Computed values

Compound  Case  Theory  Remark  Result
5-layer stack of WSe2 in AbA CaC BcB CbC BcB stacking  sites lettered from the bottom, anions in capitals  rev-vdW-DF2 with spin-orbit coupling  not checked against measurements  conduction band minimum relative to the vacuum above (at 0.56 of the way from Γ to K) -4.086 eV; share of the conduction band minimum on layer 1 from the bottom 6 %; share of the conduction band minimum on layer 2 from the bottom 23 %; share of the conduction band minimum on layer 3 from the bottom 43 %; share of the conduction band minimum on layer 4 from the bottom 18 %; share of the conduction band minimum on layer 5 from the bottom 10 %
5-layer stack of WS2 in AbA BcB CbC BcB AbA stacking  sites lettered from the bottom, anions in capitals  r²SCAN+rVV10  not checked against measurements  conduction band minimum relative to the vacuum above (at 0.53 of the way from Γ to K) -4.039 eV; share of the conduction band minimum on layer 1 from the bottom 9 %; share of the conduction band minimum on layer 2 from the bottom 24 %; share of the conduction band minimum on layer 3 from the bottom 34 %; share of the conduction band minimum on layer 4 from the bottom 24 %; share of the conduction band minimum on layer 5 from the bottom 9 %
5-layer stack of BN in Ab Ca Ab Ba Ac stacking  sites lettered from the bottom, anions in capitals  rev-vdW-DF2 with spin-orbit coupling  not checked against measurements  conduction band minimum relative to the vacuum above (at M) -1.645 eV; share of the conduction band minimum on layer 1 from the bottom 2 %; share of the conduction band minimum on layer 2 from the bottom 12 %; share of the conduction band minimum on layer 3 from the bottom 33 %; share of the conduction band minimum on layer 4 from the bottom 38 %; share of the conduction band minimum on layer 5 from the bottom 15 %
5L-MoS2 in the AbA/CaC/AcA/CaC/AbA stacking configuration  sites lettered from the bottom, anions in capitals  r²SCAN+rVV10  not checked against measurements  conduction band minimum relative to the vacuum above (at 0.53 of the way from Γ to K) -4.468 eV; share of the conduction band minimum on layer 1 from the bottom 5 %; share of the conduction band minimum on layer 2 from the bottom 25 %; share of the conduction band minimum on layer 3 from the bottom 39 %; share of the conduction band minimum on layer 4 from the bottom 25 %; share of the conduction band minimum on layer 5 from the bottom 5 %